Computed values

AuAgSn₂ (P2₁/m); vdW-DF; DOS within ~0.2 eV of E_F 0.425 states/eV per atom
HfZrCN(100) surface (I4̄m2), thickness t = 4.6 Å; r2SCAN+SOC (remark: doubtful); DOS within ~0.2 eV of E_F 0.343 states/eV per atom
Pt₄Au₅(110) surface (I4/mmm), thickness t = 18.1 Å; r2SCAN; DOS within ~0.2 eV of E_F 0.730 states/eV per atom
TaW2MoP4 (P-6m2), (11-20) surface, 6.5 Å film; HSE06; DOS within ~0.2 eV of E_F 0.538 states/eV per atom
Pd₅Au₂Zn₂ (C2/m); HSE06; DOS within ~0.2 eV of E_F 0.269 states/eV per atom
V₃W₃N₄(110) surface (P4mm), thickness t = 4.1 Å; r2SCAN+SOC; DOS within ~0.2 eV of E_F 0.537 states/eV per atom
Y₃PTe₂(101̄0) surface (P3̄m1), thickness t = 14.3 Å; HSE06; DOS within ~0.2 eV of E_F 0.370 states/eV per atom
Sc₅NiAg₄(110) surface (P4/mmm), thickness t = 9.3 Å; LDA; DOS within ~0.2 eV of E_F 0.984 states/eV per atom
MgSc₂Au₄In(112̄0) surface (R3̄m), thickness t = 7.0 Å; r2SCAN; DOS within ~0.2 eV of E_F 0.519 states/eV per atom
CrRh₈(110) surface (I4/mmm), thickness t = 11.3 Å; mBEEF; DOS within ~0.2 eV of E_F 1.162 states/eV per atom
Au₂Ag(001) surface (I4/mmm), thickness t = 18.4 Å; PBEsol; DOS within ~0.2 eV of E_F 0.294 states/eV per atom
W₂RuPt (I4/mmm); LDA; DOS within ~0.2 eV of E_F 0.468 states/eV per atom; Fermi-surface average of v_F 6.772 10⁵ m/s
Ni₅As(110) surface (C2/m), thickness t = 8.1 Å; LDA (VWN); DOS within ~0.2 eV of E_F 1.509 states/eV per atom
Ca₂AuGa(110) surface (Fm3̄m), thickness t = 5.1 Å; PBEsol (remark: doubtful); DOS within ~0.2 eV of E_F 0.752 states/eV per atom
Mg₃Y₃CuZn₂(101̄0) surface (P6̄2m), thickness t = 12.8 Å; HISS; DOS within ~0.2 eV of E_F 0.696 states/eV per atom
Ba2Ag (I4/mmm), (100) surface, 12.2 Å film; PBEsol; DOS within ~0.2 eV of E_F 0.966 states/eV per atom